r2SCAN gives cesium indium fluoride (Cs3In2F9) (P-3m1, No. 164) an electron DOS effective mass of 0.65 m_e, a NC (300 K) of 1.3e+19 cm⁻³, an E_CB2 − E_CB1 of 3.03 eV, a hole mass of 11 m_e, a valence-band density-of-states effective mass of 15 m_e and an effective density of states in the valence band at room temperature of 1.5e+21 cm⁻³.

r2SCAN gives BaAg4In (F-43m) a mean net atomic charge of Ba from Bader analysis of 1.19 e, a mean net atomic charge of Ag from Bader analysis of -0.27 e and a mean net atomic charge of In from Bader analysis of -0.10 e.

r2SCAN predicts that the Ta-Fe-Rh compound Ta4FeRh (P4/mcc, No. 124) has a 5d orbital population per Ta atom (occupied states) of 4.0, a centre of gravity of the occupied Ta 5d states with respect to the Fermi energy of -2.17 eV, a 3d orbital population per Fe atom (occupied states) of 6.8, a centre of gravity of the occupied Fe 3d states with respect to the Fermi energy of -2.36 eV, a 4d orbital population per Rh atom (occupied states) of 8.2 and a centre of gravity of the occupied Rh 4d states with respect to the Fermi energy of -3.54 eV.

r2SCAN+rVV10 shifted to the HSE06 gap gives cesium neptunium chloride (Cs4NpCl7) (C2/m, No. 12) a principal refractive index at 589 nm (23° from b) of 1.61, a refractive index at 589 nm in a direction 54° from the a axis of 1.62 and a refractive index at 589 nm at 26° to the c axis of 1.64.

r2SCAN gives zinc titanium oxide (Zn3Ti2O7) (Cmc21, No. 36) an elastic shear modulus of 76.9 GPa, an elastic modulus of 200 GPa, a Poisson's coefficient ν of 0.30, a crystal density of 5.49 g/cc, a K of 169 GPa and an elastic anisotropy (universal index) of 0.14.

r2SCAN+rVV10 predicts that Ba2AlSbTe5 (Pnma) has a mean Bader atomic volume of barium of 29.4 Å3, a mean Bader atomic volume of aluminum of 7.8 Å3, a mean Bader atomic volume of antimony of 27.7 Å3 and a mean Bader atomic volume of tellurium of 46.2 Å3.

r2SCAN+U shifted to the HSE06 gap gives Ba2SrCo2O6 (R-3m) a lowest photon energy with direct absorption coefficient α_dir ≥ 1 μm⁻¹ of 3.67 eV, a computed excess of the optical onset over the energy gap of 0.07 eV, a lowest photon energy with direct absorption coefficient α_dir ≥ 10 μm⁻¹ of 4.04 eV, an optical absorption coefficient for vertical transitions at a wavelength of 589 nm of 0.00 per μm and an ideal solar cell efficiency for a 0.5 μm thick absorber with direct absorption only of 0.6 %.

r2SCAN+rVV10 shifted to the HSE06 gap predicts that potassium cerium yttrium sulfide (K3Ce2YS6) (C2/m, No. 12) has a refractive index n for 589 nm light polarised normal to (001) of 1.98, an index of refraction for a-polarized light (589 nm) of 2.10 and a refractive index along the b axis at 589 nm of 2.10.